RbHfH2Cl8 (space group P-1) by DFT-HSE06 -> computed least direct gap 1.96 eV, computed band gap with spin-orbit coupling 1.84 eV